First-principles data

Compound; Symmetry; Case; Theory; Remark; Volume [Å³ per atom]
orthorhombic CsAuCdSe2; Cmme, No. 67; biaxial ε∥ = +1.5%, (001) plane; PBEsol; -; 30
Ge6MoWCo4; I4/mmm; -; HSE06; -; 13
cubic TaNbCr4; F-43m, No. 216; -; MACE-MPA-0 (machine-learned potential); -; 14
monoclinic YZrAs2; C2/m, No. 12; -; PBEsol; -; 21
rhombohedral In3Al2N3As2; R3m, No. 160; 1.5 GPa; PET-OMat-S (machine-learned potential); -; 18
rhombohedral In5N2P2As; R3m, No. 160; biaxial ε∥ = +1.6%, (0001) plane; PBEsol; -; 22
monoclinic In2AlGaS4; Cm, No. 8; biaxial ε∥ = -0.5%, (010) plane; r2SCAN+SOC; -; 24
tetragonal RbNaCd2P2; P4mm, No. 99; -; optB88-vdW; -; 26
Ba2MgH6; Fm-3m; -; r2SCAN+D3(BJ); -; 14
monoclinic YAlTe2; Pm, No. 6; -; MS-PBEl; doubtful: this method may have relaxed the cell to another structure than the given one; 27
tetragonal Hf2Te; I4/mmm, No. 139; -; AM05; -; 21
tetragonal Cd5STe4; I-4m2, No. 119; -; MS1; -; 33